MoNO2F5 [P1] | r²SCANh | heat of formation: -1.9 eV/atom
BaPdSi3 [I4mm] | r2SCAN | heat of formation: -0.5 eV/atom
Ba5Tl3 [P6_3/mcm] | PBEsol | heat of formation: -0.3 eV/atom
yttrium oxytelluride [I4/mmm] | r²SCANh | heat of formation: -3.3 eV/atom
Al4Ga3I16In [P2] | HSEsol | heat of formation: -0.7 eV/atom
Mg8Ti3NbCO7N4 [P3m1] | r2SCAN | heat of formation: -2.4 eV/atom
AgGaHgSe3 [C222_1] | r²SCAN+rVV10 | heat of formation: -0.4 eV/atom
cadmium indium sulfide [Fd-3m] | HSE06 | heat of formation: -0.7 eV/atom
Si7Ti9 [I-42m] | PBEsol | heat of formation: -0.8 eV/atom
BiO2Y2 [I4/mmm] | r2SCAN | heat of formation: -2.9 eV/atom
LiN4Ti3 [C2/m] | r2SCAN | heat of formation: -1.7 eV/atom
Au3Rb3Zn4 [P-3m1] | LDA | heat of formation: -0.1 eV/atom
B6NbYZr [R3m] | r2SCAN | heat of formation: -0.9 eV/atom
Cd2LaP3Zn [Cmcm] | r²SCAN+rVV10 | heat of formation: -0.7 eV/atom
LiAg4 [I4/mmm] | r2SCAN | heat of formation: -0.1 eV/atom
As2Cd2Mg [I4_1/acd] | r²SCAN+rVV10 | heat of formation: -0.4 eV/atom
As2Se2S [R-3m] | r²SCAN+rVV10 | heat of formation: -0.1 eV/atom
BaK2Mo2O8 [R3m] | r²SCAN+rVV10 | heat of formation: -2.5 eV/atom
MgSiF6 [P312] | r2SCAN | heat of formation: -3.6 eV/atom
Li2Si3Th2 [Cmcm] | r2SCAN | heat of formation: -0.6 eV/atom
Pd3CuZn5 [C2/m] | r2SCAN | heat of formation: -0.4 eV/atom
CaGa2O4 [Pna21] | r2SCAN | heat of formation: -2.4 eV/atom
Mg6Ni5O12 [P3_1] | r²SCAN+U | heat of formation: -2.1 eV/atom
Mo2CrB6P12 [P-62m] | HSE06 | heat of formation: -0.4 eV/atom